Computed values

PuYbGe2O7 (C2, No. 5) was studied in DFT (r2SCAN), where its density of states at the Fermi energy including spin-orbit interaction equals 0.80 per eV per atom.

Within DFT (r2SCAN), IrCu2O6 (Pnnm, No. 58) is found to have a calculated electronic band gap of 0.00 eV.

Within DFT (r2SCAN), Zn2PtTi2 (I4/mmm, No. 139) is found to have a cell volume per atom of 15.1 Å³/atom.

Within DFT (r2SCAN), Ga6Au3La2 (P-62m, No. 189) is found to have a PDOS(EF) of lanthanum 5d orbitals per eV per atom of La of 0.88, a PDOS(EF) of lanthanum 4f orbitals per eV per atom of La of 0.10, a PDOS(EF) of gold 5d orbitals per eV per atom of Au of 0.082, a PDOS(EF) of gallium 4s orbitals per eV per atom of Ga of 0.035 and a PDOS(EF) of gallium 4p orbitals per eV per atom of Ga of 0.44.

Within DFT (r2SCAN), AuCu6Pd5 (Cmmm, No. 65) is found to have a shear modulus of 51.4 GPa, an E of 140 GPa, a Poisson coefficient of 0.36, a ρ of 11.5 g/cm^3, a K of 172 GPa and an AU of 5.1.

Within DFT (r2SCAN), Al3Ru4Mn (P4/mmm, No. 123) is found to have a first-neighbor distance r(Mn–Ru) of 2.57 Å and a first-neighbor distance r(Ru–Al) of 2.57 Å.

K3BiO3 (I-43m) was studied in DFT (r2SCAN), where its Vzz(K) equals 3.71 ×10²¹ V/m², its electric field gradient asymmetry η at the potassium nucleus equals 0.64, its unsigned quadrupole coupling constant (QCC) of K equals 5.41 MHz, its frequency of the uppermost K NQR line equals 2.88 MHz, its Vzz(Bi) equals -42.8 ×10²¹ V/m² and its electric field gradient asymmetry η at the bismuth nucleus equals 0.00.

VInCuO5 (P21/c, No. 14) was studied in r2SCAN+U, where its cell volume per atom equals 12.4 Å³/atom.

Within DFT (r2SCAN), Ga3ZnY4 (Pmm2, No. 25) is found to have a shear modulus of 41.2 GPa, an E of 103 GPa, a Poisson coefficient of 0.25, a ρ of 5.48 g/cm^3, a K of 68.5 GPa and an AU of 1.2.

Within r2SCAN+rVV10 shifted to the HSE06 gap, TlICl (I4/mmm) is found to have a refractive index extrapolated to infinite wavelength of 2.27, an electronic contribution to the dielectric constant of 5.17, a 589 nm refractive index of 2.48, a static electronic birefringence of 0.762, a birefringence at a wavelength of 589 nm of 1.059 and an energy at which direct absorption first reaches 1 per micrometre of 2.68 eV.

Within DFT (r2SCAN), GaInCa (P-6m2, No. 187) is found to have an intraband plasma frequency of 1.76 eV, an rms band velocity at the Fermi level of 5.23 ×10⁵ m/s, an electrical resistivity times electron MFP of 87.7 ×10⁻¹⁶ Ω m², a smallest intraband plasma frequency of 1.19 eV, a largest principal value of ωp of 1.98 eV and a ρ0λ along the best axis of 70.1 ×10⁻¹⁶ Ω m².

Within r2SCAN shifted to the HSE06 gap + SOC, Bi6ZnO4(AsO4)4 (P1) is found to have an energy at which direct absorption first reaches 1 per micrometre of 4.28 eV, a calculated blueshift of the absorption onset from the bandgap of 0.09 eV, an energy at which direct absorption first reaches 10 per micrometre of 4.54 eV, a direct contribution to the absorption coefficient at 589 nm of 0.00 per μm and an ideal solar cell efficiency η (thickness L = 0.5 μm, direct absorption) of 0.0 %.

Within DFT (r2SCAN), SnIn2Rh3 (P-3m1, No. 164) is found to have a Vzz(In) of -0.54 ×10²¹ V/m², an electric field gradient asymmetry η at the indium nucleus of 0.00, an unsigned quadrupole coupling constant (QCC) of In of 10.1 MHz, a frequency of the uppermost In NQR line of 1.68 MHz, a Vzz(Sn) of 1.79 ×10²¹ V/m² and an electric field gradient asymmetry η at the tin nucleus of 0.00.

C32H36Al2Cl2CrN2S2 (P-1, No. 2) was studied in r2SCAN+rVV10, where its n(Al 3p) per atom summed over filled states equals 1.0, its Al 3p-band center vs. VBM (occupied states) equals -3.29 eV, its n(C 2p) per atom summed over filled states equals 2.9, its C 2p-band center vs. VBM (occupied states) equals -4.74 eV, its n(S 3p) per atom summed over filled states equals 3.9 and its S 3p-band center vs. VBM (occupied states) equals -3.33 eV.

Within DFT (r2SCAN), Pt4YLaGe4 (P4mm, No. 99) is found to have an unscreened free-electron (Drude) plasma energy of 4.57 eV, a minimum unscreened ħω_p over polarizations of 2.54 eV, a lowest bulk plasmon energy of 15.76 eV, a −Re(ε)/Im(ε) at a wavelength of 633 nm of 0.32, a solar-weighted absorptance of an optically thick sample of 42 % and a visible light transmittance of a 10 nm film of 39 %.

Bi6CoO8(SO4)2 (C2) was studied in r2SCAN+U, where its μ_0M_s equals 0.096 T.

PdBaAs (I41md, No. 109) was studied in r2SCAN+rVV10, where its CIE L* equals 68, its CIELAB red-green coordinate a* equals -3, its b* equals 10 and its CIELAB chroma C* equals 11.

In4IrEu (Pmma, No. 51) was studied in DFT (r2SCAN), where its n(Eu 5d) per atom summed over filled states equals 1.7, its Eu 5d-band center vs. EF (occupied states) equals -2.77 eV, its n(Eu 4f) per atom summed over filled states equals 6.9, its Eu 4f-band center vs. EF (occupied states) equals -0.34 eV, its n(Ir 5d) per atom summed over filled states equals 8.1 and its Ir 5d-band center vs. EF (occupied states) equals -2.63 eV.

Zr3Si (Pnma, No. 62) was studied in DFT (r2SCAN), where its intraband plasma frequency equals 2.25 eV, its rms band velocity at the Fermi level equals 2.28 ×10⁵ m/s, its electrical resistivity times electron MFP equals 23.8 ×10⁻¹⁶ Ω m², its smallest intraband plasma frequency equals 1.83 eV, its largest principal value of ωp equals 2.50 eV and its ρ0λ along the best axis equals 19.7 ×10⁻¹⁶ Ω m².

Within DFT (r2SCAN), Cu4AuAl (C2/m) is found to have an average volume of copper atoms by Bader partitioning of 12.6 Å³, an average volume of gold atoms by Bader partitioning of 19.8 Å³ and an average volume of aluminum atoms by Bader partitioning of 7.7 Å³.

Within DFT (r2SCAN), MnY4Ge8 (Pmm2, No. 25) is found to have a max. atomic-sphere spin moment ms of 3.28 μ_B.

C12H12F12 (P-1, No. 2) was studied in r2SCAN+rVV10 shifted to the HSE06 gap, where its principal refractive index at 589 nm (42° from b) equals 1.50, its refractive index at 589 nm approximately along c* equals 1.50 and its real part of the refractive index at 589 nm with the electric field 44° off the a axis equals 1.51.

Within DFT (r2SCAN), NiSrBN (P4/nmm, No. 129) is found to have a C11 of 196 GPa, a C12 of 88.5 GPa, a C13 of 75.1 GPa, a C33 of 169 GPa, a C44 of 57.0 GPa and a C66 of 104 GPa.

Within r2SCAN+rVV10, C13H12O3 (P21, No. 4) is found to have an enthalpy of formation of -0.18 eV atom⁻¹.

YbPdC2O6 (P-1, No. 2) was studied in DFT (r2SCAN), where its magnetic moment at the Yb site equals 0.62 μ_B and its magnetic moment at the Pd site equals -0.48 μ_B.

NiCu2K2F6 (C2/m, No. 12) was studied in r2SCAN+U shifted to the HSE06 gap, where its energy at which direct absorption first reaches 1 per micrometre equals 3.63 eV, its calculated blueshift of the absorption onset from the bandgap equals 0.47 eV, its energy at which direct absorption first reaches 10 per micrometre equals 4.19 eV, its direct contribution to the absorption coefficient at 589 nm equals 0.00 per μm and its ideal solar cell efficiency η (thickness L = 0.5 μm, direct absorption) equals 1.2 %.

Within r2SCAN+rVV10, GaZrBr5 (C2/c) is found to have an average volume of gallium atoms by Bader partitioning of 27.3 Å³, an average volume of zirconium atoms by Bader partitioning of 12.8 Å³ and an average volume of bromine atoms by Bader partitioning of 38.2 Å³.

Within DFT (r2SCAN), PdMg11Ca (C2/m, No. 12) is found to have a C46 of 0.5 GPa.

Within DFT (r2SCAN), Al3CoY3 (C2/m, No. 12) is found to have an average QTAIM charge of Y of 1.45 e, an average QTAIM charge of Co of -2.35 e and an average QTAIM charge of Al of -0.67 e.

Within r2SCAN+rVV10, USn2S5 (C2/c) is found to have a convex hull distance ΔE_hull of 183 meV/atom, a cohesive energy Ec of 4.36 eV atom⁻¹, a ρ of 5.08 g/cm^3 and a formation enthalpy with spin-orbit coupling of -0.833 eV atom⁻¹.

CoMnY2Si2C (Cm, No. 8) was studied in DFT (r2SCAN), where its enthalpy of formation equals -0.66 eV atom⁻¹.

Within DFT (r2SCAN), Ca5In2Ga2 (Cmce) is found to have an energy width ΔE of the hyperbolic window of 0.00 eV and an average interband ε₂ between 800 and 2500 nm of 31.